Computed values

Within r²SCAN+rVV10, a freestanding (010)-oriented monoclinic HfO2 (P21/c) thin film with a thickness of 5 cation layers (adsorbate-free) (remark: not checked against measurements) is found to have an in-plane surface stress τ in the direction of the 5.09 Å cell vector (positive in tension) of 0.38 N/m, a surface stress component perpendicular to the 5.09 Å axis (positive in tension) of 5.28 N/m and a shear surface stress abs(f_12) (axis 1 along the 5.09 Å lattice vector) of 0.26 N/m.
the breaking of the B–F bond of [BF3-F]⁻(aq) by a water molecule with the aid of HF (3 additional explicit waters, 1 M etchant, alternative (not the lowest) path, dissociative mechanism) was studied in r²SCAN-D4/SMD//B3LYP-D4 (remark: this method missed its lab check; rough, as a constrained structure stands in for a saddle), where its ΔG‡(25 °C, largest rise from reactants or any earlier minimum) equals 145.6 kJ mol⁻¹.
Within CCSD(T)//ωB97X-D3(BJ), the homogeneous gas reaction in which MoBr4 and SiH2Cl2 swap ligands to yield MoHBr3 and SiHBrCl2 (remark: not checked against measurements) is found to have a ΔH_rxn at 298 K of 31.1 kJ mol⁻¹.
Within r2SCAN meta-GGA, an O atom (bonded to 1 In and 2 Zn; 3.16 Å from the defect) at an O vacancy holding one H (charge -1; as H on metal; the missing O was bonded to 2 In and 2 Zn; nearest metals Zn at 1.8 Å, Zn at 2.0 Å, In at 2.3 Å, In at 2.7 Å and Zn at 3.4 Å) in amorphous In-Zn-O with In:Zn = 1:5 (remark: such values missed their lab check; a learned potential made the glass; it may ionize in a larger cell; metals trap two of the electrons, and in HSE06 such forms are almost never as stable as charge +1) is found to have a ¹⁷O QCC (C_Q) of 3.10 MHz and an EFG tensor asymmetry of 0.83.
Within RPBE//r²SCAN+rVV10, the etch step (*Ge)2(*SiH)Ge• + COF2(g) → (*Ge)2(*SiH)GeF + COF(g) (the dangling bond taking F from COF2) on Si0.5Ge0.5(100)-(2×1):H (one H per dimer atom) (periodic slab with a lateral area of 1.22 nm²) (remark: r2SCAN+rVV10 missed its lab check on barriers; one random arrangement of the alloy; semilocal DFT tends to lower or remove radicals' barriers) is found to have an intrinsic activation barrier (referenced to the adsorbed reactants) of 1.16 eV, a saddle-point energy relative to the separated-reactant asymptote of 1.34 eV, an E(TS) − E(adsorbed products) of 0.70 eV and an overall activation energy (maximum energy rise from any state to any later state, desorption included) of 1.34 eV.
C(i) in beta-Ga2O3 (best-case growth conditions for incorporation, μ_C = 0 eV with the elemental standard state as zero) was studied in r²SCAN with HSE06 band edges (remark: a lower state may be missing; not checked against measurements), where its defect formation energy of the -1 charge state for E_F at the valence band edge equals 8.67 eV and its defect formation energy of the -2 charge state for E_F at the valence band edge equals 12.49 eV.
a 2-atom Ti cluster on bare rutile TiO2(110) (lowest form found, unreacted with the surface) was studied in r²SCAN+rVV10 (remark: this method missed its lab check; rests on an intact structure that is metastable against reacting with the surface; depends on the slab's thickness), where its formation energy per atom relative to the bulk metal equals -0.15 eV and its cluster binding energy per atom with respect to atoms in vacuum (> 0 if bound) equals 5.02 eV.
Mg(i) in wurtzite AlN in P63mc (q = +2) was studied in r²SCAN + T-matrix (remark: not checked against measurements; the defect's scattering is probably a little low; a charged defect's resonance can depend on the cell's size), where its lowest-lying phonon scattering resonance frequency, phase-shift derived, sharp or broad equals 6.0 THz.
Within ωB97X-D3(BJ), the transition state of the gas-phase ligand exchange TaCl5 + GeH4 → TaHCl4 + GeH3Cl (singlet path) is found to have a r(Ge–Cl) for the bond being formed of 2.46 Å and a Mayer bond order of the incipient Ge···Cl bond of 0.50.
Within HSE06 at r²SCAN's lattice, a nearest-neighbor Hf(Al)–H(i) pair in rhombohedral perovskite LaAlO3 (charge 0, C1 symmetry, local vibrational mode: the 3rd highest of 3 found about its light atoms) is found to have a vibrational frequency in the harmonic approximation of 1172 cm⁻¹.
the formation of [Ir(CH3N5)(OH)(H2O)4]²⁺ from [Ir(H2O)6]³⁺ and CH2N5⁻ in aqueous solution with release of H2O (ligand, in any protonation state: 5-aminotetrazolate) was studied in PBE0-D3(BJ)/SMD//B3LYP-D4 with no outer waters (remark: the same calculation in ωB97M-V/SMD missed its lab check; the method's mean absolute error on like measurements is 10.0 log units), where its log K for binding at 25 °C equals 24.5.
Within ωB97X-D3(BJ), the gas-phase abstraction SiH(N(CH3)2)3 + CH3 → Si(N(CH3)2)3 + CH4 is found to have an activation entropy ΔS‡ at 298 K and 1 bar for the doublet pathway from isolated reactants of -119.5 J/(mol K) and a ZPVE term in the enthalpy barrier for the doublet channel with respect to infinitely separated reactants of 1.0 kJ mol⁻¹.
the reaction AlH2(MeCp)* → AlH2* + (MeCp)* on Al-terminated D023-ZrAl3(110) was studied in RPBE//rev-vdW-DF2 (remark: this method puts whole depositions too far uphill), where its surface reaction energy ΔE, each adsorbate in its own cell equals 0.33 eV.
Within r²SCAN+rVV10, a wurtzite-phase AlN (0001) layer between two grounded Ti-terminated TiN (111) contacts (8 cation planes thick, rock-salt TiN strained to fit the film, abrupt single-domain model, with 2/3 N added for each outermost cation at its top interface, polarized away from the top interface) (remark: the same calculation in HSE06 missed its lab check; an electrode reconstructed) is found to have an electron Schottky barrier height with polarization pointing away from the interface of 3.14 eV, a conduction-band offset from the electrode Fermi level (P toward the interface) of 2.53 eV, a hole injection barrier at the electrode from which the polarization points away of 1.77 eV and a depth of the valence-band maximum below the electrode Fermi level (P toward the interface) of 2.38 eV.
Within rev-vdW-DF2//r²SCAN+rVV10, the etch step *RuO + *F → RuOF(g) (the Ru is an adatom, and takes F from the terrace) on Ru(10-10) with a terrace F density of 4.4 per nm² (lateral cell area of 0.92 nm²) (remark: not checked against measurements; its electronic state is in doubt; r2SCAN+rVV10's magnetism here may be an artefact; the saddle may be that of another motion) is found to have an energy barrier of 0.11 eV and a reverse reaction barrier with the products still adsorbed of 0.03 eV.
Li(i) in cubic In3AlAs4 in P-43m (ordered alloy) was studied in HSE06 + a hydrogenic model with r²SCAN's band mass (remark: a lower state may be missing; spin-orbit coupling matters here, and is left out; this method missed its lab check), where its ε(0/1+) − E_v equals 1.04 eV and its E_c − ε(0/1+) equals 0.00 eV.
Within r²SCAN on HSE06 geometries, F on O's site next to Mg on Zr's site in monoclinic ZrO2 in P21/c (charge 0, spin 1/2, on the O site with 3 Zr at a mean 2.09 Å, about C1 symmetry, nucleus: F with 1 Mg at 2.06 Å and 2 Zr at 2.16 to 2.26 Å, part of the defect, 2.74 Å from the atom with the most spin) (remark: this charge is never the stable one; in a test radical the isotropic part was over 25% off the all-electron value) is found to have an a_iso(¹⁹F) of 2.95 MHz and a ¹⁹F dipolar hyperfine coupling T (A∥ = A_iso + 2T) of 6.80 MHz.
A nearest-neighbor Mg(In)–v(In) pair in bixbyite In2O3 (lowest-energy structure taken separately for each charge) was studied in DD-r²SCAN (remark: the supercell may bias an open shell's anisotropy; not checked against measurements), where its lowest eigenvalue of the elastic dipole tensor in charge state 0 (positive for lattice expansion) equals -2.3 eV, its intermediate eigenvalue of the elastic dipole tensor in charge state 0 (positive for lattice expansion) equals -1.2 eV and its largest principal value of the elastic dipole tensor in charge state 0 (positive for lattice expansion) equals 4.4 eV.
Within B3LYP-D4/C-PCM with no outer waters, the aqueous species Cd(SO4)2(H2O)4²⁻ (octahedral, singlet, ligand bound by 2 sulfuryl O; ligand, in any protonation state: sulfate) is found to have a bond length r(O-H) at the H bearing the most positive charge of 0.970 Å, a zero-point energy of 348.4 kJ mol⁻¹ and a CN_Cd of 6.
An In atom (bonded to 6 O; 3.21 Å from the defect) at interstitial H (charge +1; as a hydroxyl; nearest metals Ga at 2.5 Å, In at 2.6 Å, Ga at 2.6 Å, In at 2.6 Å and Ga at 2.7 Å) in amorphous In-Ga-O with In:Ga = 1:5 was studied in r2SCAN meta-GGA (remark: such values missed their lab check, which had only other elements; a learned potential made the glass), where its ¹¹⁵In nuclear quadrupole coupling constant (C_Q) equals 218 MHz and its EFG tensor asymmetry equals 0.68.
Within r²SCAN molecular dynamics, one impact of a neutral 15 eV Ar atom on GaN(0001) with three Cl for every four top Ga atoms (incident along the surface normal, impact point 0.1 Å from the centre of the widest gap among the topmost atoms, path 0.89 Å from Ga at 0.1 Å below the top and 0.96 Å from N at 0.7 Å below the top, substrate at 0 K) (remark: one trajectory, not a mean) is found to have a largest depth attained by Ar along the inward normal from the uppermost host atom (negative above it) of -1.00 Å, a shortest distance reached between the projectile and any chlorine atom of 2.34 Å, a shortest distance reached between the projectile and any gallium atom of 1.81 Å, a shortest distance reached between the projectile and any nitrogen atom of 2.19 Å, a largest recoil energy imparted to any one nitrogen atom of the target of 0.40 eV and a largest recoil energy imparted to any one gallium atom of the target of 2.48 eV.
gaseous W(CO)5 (name: pentacarbonyltungsten) was studied in r²SCAN-D4//ωB97X-D3(BJ), where its AEA equals 2.39 eV.
Within HSE06 (relaxed in HSE06) + transition-state theory with r²SCAN prefactors, V_O in a-In-Ga-O (In:Ga = 2:1) (S8 (180-atom structural model)) (remark: a learned potential made the glass; not checked against measurements) is found to have a base-10 logarithm of the diffusivity prefactor D_0 in cm²/s in the +2 charge state, 100–400 °C of -1.2.
Within rev-vdW-DF2, parallel bilayer GaSe sliding from the AbbA BccB to the AbbA CaaC configuration (with +4% biaxial strain applied, stacking notation starts at the bottom, capitals mark anions) (remark: not checked against measurements) is found to have an in-plane lattice parameter a constrained to the monolayer value with the stated strain applied of 3.934 Å, a change in electrostatic potential difference across the slab (vacuum above minus vacuum below) of 25.2 mV, a 2D switchable OOP polarization (half the absolute change in dipole moment per area) of 0.111 pC/m, a single-layer 2D elastic constant C11 of 53.8 N/m and a single-layer 2D elastic constant C12 of 7.9 N/m.
interstitial-type O defect near the boundary of non-crystalline Al2O3 on non-crystalline InGa3Zn2O8 (site 0.2 Å deep on the a-Al2O3 side of interface 1, coordination 1 Ga + 1 O for q = +1, 2 Ga + 1 Zn for q = -2) was studied in TASK (remark: one site in one model; its depth differs with its charge; the same calculation in HSE06 missed its lab check), where its (0/-2) charge transition level above the VBM of amorphous InGa3Zn2O8 equals 1.05 eV.
Bi at the Al position in ordered AlSb<sub>0.5</sub>As<sub>0.5</sub> in No. 115 (ordered alloy) was studied in r²SCAN+rVV10 with HSE06 band edges (remark: spin-orbit coupling matters here, and is left out; a charge may not be stable), where its ε(1+/2+) − E_v equals 0.13 eV and its E_c − ε(1+/2+) equals 1.21 eV.
the reaction MoCp2Cl2* → MoCp2Cl* + Cl* on Mo(110) was studied in rev-vdW-DF2 (remark: this method puts whole depositions too far uphill; an adsorbate's ring lies on the surface, and has nearly left its metal), where its surface reaction energy ΔE, each adsorbate in its own cell equals -3.29 eV.
the gas-phase dissociation SiCpMe3 → SiMe3 + Cp was studied in CCSD(T)//ωB97X-D3(BJ) (remark: not checked against measurements), where its bond dissociation energy at 0 K equals 3.30 eV.
Within rev-vdW-DF2, NO adsorbed on Rh(100) (simulation cell of 1.16 nm² in the surface plane) is found to have a Φ at 12.0 adsorbates per nm² of 6.17 eV, a mean Bader partial charge summed over each adsorbate, at 12.0 adsorbates per square nanometer of -0.33 e, a Φ at 13.8 adsorbates per nm² of 6.03 eV and a mean Bader partial charge summed over each adsorbate, at 13.8 adsorbates per square nanometer of -0.31 e.
The reaction Si-O + CH3OH → Si-OCH3 + H-O of one molecule with one Si-O bond in amorphous SiO2 with one OH group to six Si (modelled as Si36O75H6) (at one 1.61 Å bond picked as typical, with the attacked Si bonded to 4 O, and the leaving O to 2 Si at an angle of 156° to the bond, with the molecule beside it, before it reacts) was studied in r²SCAN+rVV10 (remark: the glass is a bond-switching model), where its q_Bader(attacked Si) equals 3.27 e, its net Bader charge on the departing O equals -1.63 e, its Bader charge of the oxygen from the molecule equals -1.20 e and its net atomic charge of the transferred H from Bader analysis equals 0.63 e.
Within r2SCAN meta-GGA, hexagonal VSi2 in P6222 (C40 structure, uniaxial tension along [0001], all other stress components relaxed) (remark: run without spin, though a magnetic state lies lower at the highest stress) is found to have a strain energy at 15% tensile strain of 254.8 meV per atom, a strain energy at 17.5% tensile strain of 323.8 meV per atom, a strain energy at 20% tensile strain of 394.0 meV per atom, a strain energy at 22.5% tensile strain of 463.8 meV per atom and a strain energy at 25% tensile strain of 531.7 meV per atom.
the reaction Si3H8* → SiH3SiH2* + SiH3* on Si-terminated C54-TiSi2(111) precovered with 3.7 N(CH3)2 per nm² (1.36 nm² cell) was studied in harmonic transition-state theory on RPBE//rev-vdW-DF2 (remark: an adsorbed state may be short-lived; it may split as it lands; the layer rearranges into a higher form than its reference, and a lower one may exist; a lower path, on which other bonds change too, may exist; the reactant is unbound in this method, so this means little), where its lg(k_fwd/s⁻¹) at 200 °C equals -13.9, its lg(k_fwd/s⁻¹) at 300 °C equals -9.8 and its lg(k_fwd/s⁻¹) at 400 °C equals -6.9.